DFT results

| Compound | Symmetry | Functional | Result | measured |
|---|---|---|---|---|
| Fe₅SiGe₂ | I4/mmm | GGA-PBEsol | density ρ 8.582 g/cm3; mean NN distance 2.423 angstrom; a 5.587 angstrom; lattice parameter c 5.612 angstrom; mean interatomic distance between silicon and its 8 nearest neighbouring atoms 2.423 angstrom; mean interatomic distance between germanium and its 8 nearest neighbouring atoms 2.423 angstrom | - |
| BaGaAlSeS₃ | Aem2 | r²SCAN | density ρ 3.623 g/cm3; mean NN distance 2.431 angstrom; a 6.015 angstrom; length of lattice vector b 11.17 angstrom; lattice parameter c 11.16 angstrom; mean interatomic distance between sulfur and its 2 nearest neighbouring atoms 2.278 angstrom | - |
| Sc₂ZrTi₃Nb₂C₈ | C2/m | r²SCAN | density ρ 5.565 g/cm3; mean NN distance 2.222 angstrom; a 8.983 angstrom; length of lattice vector b 8.962 angstrom; lattice parameter c 6.350 angstrom; β angle of the conventional unit cell 134.9 deg | - |
| W₄SeS₇ | Cm | r²SCAN+D3(BJ) | density ρ 7.857 g/cm3; mean NN distance 2.414 angstrom; a 25.61 angstrom; length of lattice vector b 3.185 angstrom; lattice parameter c 5.513 angstrom; β angle of the conventional unit cell 102.4 deg | - |
| Mg₂AgGaSe₃S | Cm | HSE | density ρ 4.156 g/cm3; mean NN distance 2.415 angstrom; a 8.398 angstrom; length of lattice vector b 8.406 angstrom; lattice parameter c 6.972 angstrom; β angle of the conventional unit cell 126.5 deg | - |
| Rh₄CuAg₄ | Imm2 | r²SCAN | density ρ 11.12 g/cm3; mean NN distance 2.690 angstrom; a 3.942 angstrom; length of lattice vector b 8.251 angstrom; lattice parameter c 8.328 angstrom; mean interatomic distance between copper and its 12 nearest neighbouring atoms 2.741 angstrom | - |
| Rh6Mg4InGa | I4/mmm | r²SCAN | density ρ 8.393 g/cm3; mean NN distance 2.666 angstrom; a 4.380 angstrom; lattice parameter c 18.55 angstrom; mean interatomic distance between indium and its 8 nearest neighbouring atoms 2.662 angstrom; mean interatomic distance between gallium and its 8 nearest neighbouring atoms 2.662 angstrom | - |
| CdPbP₂ | I4̄2d | r²SCAN | density ρ 5.851 g/cm3; mean NN distance 2.590 angstrom; a 6.015 angstrom; lattice parameter c 11.97 angstrom; mean interatomic distance between lead and its 4 nearest neighbouring atoms 2.622 angstrom | - |
| CsKLi2Cd2O4 | Cm | HSE | density ρ 4.762 g/cm3; mean NN distance 2.209 angstrom; a 11.51 angstrom; length of lattice vector b 3.622 angstrom; lattice parameter c 8.111 angstrom; β angle of the conventional unit cell 101.7 deg | - |
| HAlSeO₅ | C2/c | r²SCAN | density ρ 3.712 g/cm3; mean NN distance 1.503 angstrom; a 7.349 angstrom; length of lattice vector b 7.291 angstrom; lattice parameter c 7.162 angstrom; β angle of the conventional unit cell 119.3 deg | - |
| Ir₄AlIn₂Sn₃ | P2/m | r²SCAN | density ρ 12.25 g/cm3; mean NN distance 2.664 angstrom; a 5.567 angstrom; length of lattice vector b 4.388 angstrom; lattice parameter c 7.667 angstrom; β angle of the conventional unit cell 90.18 deg | - |
| Ta₄Ti₂SnPb | C2 | r²SCAN | density ρ 12.76 g/cm3; mean NN distance 2.717 angstrom; a 12.96 angstrom; length of lattice vector b 7.468 angstrom; lattice parameter c 7.504 angstrom; β angle of the conventional unit cell 124.8 deg | - |
| Be4SO3 | Imma | HSE | density ρ 2.704 g/cm3; mean NN distance 1.689 angstrom; a 5.738 angstrom; length of lattice vector b 6.823 angstrom; lattice parameter c 7.286 angstrom; mean interatomic distance between oxygen and its 4 nearest neighbouring atoms 1.706 angstrom | - |
| Co₄Cu₃NiP₄ | I4̄2m | r²SCAN | density ρ 7.561 g/cm3; mean NN distance 2.186 angstrom; a 4.740 angstrom; lattice parameter c 11.90 angstrom; mean interatomic distance between nickel and its 8 nearest neighbouring atoms 2.340 angstrom; mean interatomic distance between copper and its 8 nearest neighbouring atoms 2.373 angstrom | - |
| La₂YIn₃Se₆ | C2/m | HSE | density ρ 5.321 g/cm3; mean NN distance 3.009 angstrom; a 7.450 angstrom; length of lattice vector b 12.89 angstrom; lattice parameter c 8.089 angstrom; β angle of the conventional unit cell 107.9 deg | - |
| GeS | Cmcm | r²SCAN+D3(BJ) | density ρ 3.626 g/cm3; mean NN distance 2.237 angstrom; mean interatomic distance between germanium and its 4 nearest neighbouring atoms 2.356 angstrom | GeS (amorphous): density 3.31 g/cm³ (freshly precipitated powder) |
| Co₁₁Pb₅ | Pm3̄m | GGA-PBEsol | density ρ 12.28 g/cm3; mean NN distance 2.597 angstrom; a 6.107 angstrom; mean interatomic distance between lead and its 8 nearest neighbouring atoms 2.664 angstrom | - |
| HfZr₃Mo₄Si₄ | Pm | r²SCAN | density ρ 7.832 g/cm3; mean NN distance 2.594 angstrom; a 6.973 angstrom; length of lattice vector b 3.513 angstrom; lattice parameter c 8.208 angstrom; β angle of the conventional unit cell 90.02 deg | - |
| Pd₉Sn₂Pb | P3̄m1 | r²SCAN | density ρ 11.85 g/cm3; mean NN distance 2.826 angstrom; a 5.702 angstrom; lattice parameter c 6.981 angstrom; mean interatomic distance between tin and its 12 nearest neighbouring atoms 2.843 angstrom; mean interatomic distance between lead and its 12 nearest neighbouring atoms 2.867 angstrom | - |
| Mn₃FeCo₁₀ | Pm | GGA-PBEsol | density ρ 9.314 g/cm3; mean NN distance 2.422 angstrom; a 4.231 angstrom; length of lattice vector b 2.442 angstrom; lattice parameter c 14.05 angstrom; β angle of the conventional unit cell 95.78 deg | - |
| Al₂Ga₄Te₃S₃ | Cm | HSE06+D3 | density ρ 4.277 g/cm3; mean NN distance 2.427 angstrom; a 17.06 angstrom; length of lattice vector b 3.843 angstrom; lattice parameter c 10.08 angstrom; β angle of the conventional unit cell 107.5 deg | - |
| P₄SeS₅ | P1 | HSE06+D3 | density ρ 2.461 g/cm3; mean NN distance 2.127 angstrom; a 4.531 angstrom; length of lattice vector b 10.10 angstrom; lattice parameter c 10.72 angstrom; mean interatomic distance between sulfur and its 2 nearest neighbouring atoms 2.118 angstrom | - |
| Ir₈SiGe₃ | Pm | r²SCAN | density ρ 17.56 g/cm3; mean NN distance 2.470 angstrom; a 5.365 angstrom; length of lattice vector b 4.044 angstrom; lattice parameter c 7.773 angstrom; β angle of the conventional unit cell 90.07 deg | - |
| CaMgNbN₃ | C2 | r²SCAN | density ρ 3.938 g/cm3; mean NN distance 2.061 angstrom; a 10.01 angstrom; length of lattice vector b 6.466 angstrom; lattice parameter c 5.858 angstrom; β angle of the conventional unit cell 117.6 deg | - |
| Na₃Ca₃Sb₂Bi | P6̄2m | HSE | density ρ 4.015 g/cm3; mean NN distance 3.183 angstrom; a 8.053 angstrom; lattice parameter c 4.726 angstrom; mean interatomic distance between calcium and its 15 nearest neighbouring atoms 3.724 angstrom | - |
| AuBi₂F₁₂ | P1̄ | r²SCAN+D3(BJ) | density ρ 6.731 g/cm3; mean NN distance 2.043 angstrom; a 5.117 angstrom; length of lattice vector b 5.293 angstrom; lattice parameter c 8.322 angstrom; mean interatomic distance between bismuth and its 6 nearest neighbouring atoms 2.211 angstrom | - |
| Hg₄Tl₈TeSeO₂ | C2/m | GGA-PBEsol | density ρ 9.990 g/cm3; mean NN distance 2.799 angstrom; a 14.70 angstrom; length of lattice vector b 8.012 angstrom; lattice parameter c 9.121 angstrom; β angle of the conventional unit cell 124.1 deg | - |
| Ba₂Au₅SbAs₂ | P4̄m2 | r²SCAN | density ρ 10.08 g/cm3; mean NN distance 2.825 angstrom; a 5.089 angstrom; lattice parameter c 9.742 angstrom; mean interatomic distance between arsenic and its 4 nearest neighbouring atoms 2.709 angstrom; mean interatomic distance between antimony and its 4 nearest neighbouring atoms 2.761 angstrom | - |
| Sc₄P₃S | Cmmm | r²SCAN | density ρ 3.416 g/cm3; mean NN distance 2.632 angstrom; a 7.491 angstrom; length of lattice vector b 10.58 angstrom; lattice parameter c 3.740 angstrom; mean interatomic distance between phosphorus and its 6 nearest neighbouring atoms 2.637 angstrom | - |
| Sc₅Al₃Ir₄Co₂Ni₂ | Pm | r²SCAN | density ρ 9.146 g/cm3; mean NN distance 2.641 angstrom; a 7.581 angstrom; length of lattice vector b 4.381 angstrom; lattice parameter c 7.592 angstrom; β angle of the conventional unit cell 109.4 deg | - |
| In₂Ga₂B₄AsP₇ | P1 | GGA-PBEsol | density ρ 4.388 g/cm3; mean NN distance 2.098 angstrom; a 6.180 angstrom; length of lattice vector b 7.097 angstrom; lattice parameter c 7.331 angstrom; average As nearest-neighbor distance 2.100 angstrom | - |
| Sc2AsPO6 | R3m | HSE | density ρ 3.351 g/cm3; mean NN distance 1.781 angstrom; a 5.694 angstrom; lattice parameter c 15.45 angstrom; mean interatomic distance between arsenic and its 3 nearest neighbouring atoms 1.796 angstrom; mean interatomic distance between phosphorus and its 3 nearest neighbouring atoms 1.642 angstrom | - |